Simulation summary

r2SCAN+U run on rhombohedral AcFeTh2O6 in R-3m, #166 finished: density = 8.43 g/cc, signed distance to the hull of all other phases (positive above) = 145 meV atom⁻¹
DFT (r2SCAN) run on tetragonal BeSiN2 (beryllium silicon nitride) in P41212, #92 finished: density = 3.12 g/cc, signed distance to the hull of all other phases (positive above) = 27 meV atom⁻¹, cohesive energy per atom = 5.88 eV per atom [measured: BeSiN2 (wurtzite, P63mc): density = 3.12 g/cm³ (pycnometric)]
r2SCAN+rVV10 run on cubic FeGa2O4 in Fd-3m, #227 finished: density = 5.90 g/cc, cohesive energy per atom = 5.10 eV per atom
DFT (r2SCAN) run on orthorhombic Cs2ZrO3 (cesium zirconate) in Cmcm, #63 finished: density = 5.15 g/cc, signed distance to the hull of all other phases (positive above) = -79 meV atom⁻¹, cohesive energy per atom = 5.26 eV per atom [measured: density = 5.2 g/cm³ (orthorhombic, theoretical (X-ray) density)]
DFT (r2SCAN) run on tetragonal Ir5Sn7 in I4mm, #107 finished: density = 12.44 g/cc, signed distance to the hull of all other phases (positive above) = 3 meV atom⁻¹, cohesive energy per atom = 5.14 eV per atom, DOS(E_F) = 0.35 per eV per atom
DFT-PBE run on Ta3Si2 in P4/mbm, no spin finished: density = 12.54 g/cc, cohesive energy per atom = 7.26 eV per atom, DOS(E_F) = 0.64 per eV per atom
DFT-PBE run on hexagonal ThIrAs in P63mc, #186 finished: density = 12.95 g/cc, signed distance to the hull of all other phases (positive above) = -55 meV atom⁻¹, cohesive energy per atom = 6.60 eV per atom, DOS(E_F) = 0.23 per eV per atom
DFT-PBE run on orthorhombic SrNdTi2O6 in Pmn21, #31 finished: density = 5.78 g/cc, signed distance to the hull of all other phases (positive above) = -3 meV atom⁻¹, DOS(E_F) = 0.32 per eV per atom
r2SCAN+rVV10 run on orthorhombic PbSnTe2 in Pmc21, #26 finished: density = 7.31 g/cc, signed distance to the hull of all other phases (positive above) = 30 meV atom⁻¹, cohesive energy per atom = 3.25 eV per atom
r2SCAN+rVV10 run on trigonal SrMn2As2 in P-3m1, #164 finished: density = 5.04 g/cc, signed distance to the hull of all other phases (positive above) = -123 meV atom⁻¹, cohesive energy per atom = 3.92 eV per atom
r2SCAN+rVV10 run on monoclinic CrO(SO4) in C2/c, #15 finished: density = 3.46 g/cc, signed distance to the hull of all other phases (positive above) = 36 meV atom⁻¹, cohesive energy per atom = 4.73 eV per atom, DOS(E_F) = 0.06 per eV per atom
r2SCAN+rVV10 run on tetragonal HoBi2O4Br in P4/mmm, #123 finished: density = 8.86 g/cc, signed distance to the hull of all other phases (positive above) = -77 meV atom⁻¹
r2SCAN+rVV10 run on trigonal Ba3Sb2 (tribarium diantimonide) in P-3m1, #164 finished: density = 4.95 g/cc, signed distance to the hull of all other phases (positive above) = 23 meV atom⁻¹, cohesive energy per atom = 3.73 eV per atom
r2SCAN+D4 run on La4GeTeS2Br2 in R3m finished: density = 5.03 g/cc, signed distance to the hull of all other phases (positive above) = 47 meV atom⁻¹
DFT (r2SCAN) run on monoclinic Li4Cr2H13 in C2/m, #12 finished: density = 1.59 g/cc, signed distance to the hull of all other phases (positive above) = 60 meV atom⁻¹, cohesive energy per atom = 2.47 eV per atom
DFT (r2SCAN) run on cubic antiperovskite Ni3CuN finished: density = 8.30 g/cc, signed distance to the hull of all other phases (positive above) = -16 meV atom⁻¹, cohesive energy per atom = 4.55 eV per atom, DOS(E_F) = 0.65 per eV per atom